First-principles data

monoclinic Sc3Ag2Ga4 [C2/m] / r2SCAN meta-GGA / bulk modulus 91 GPa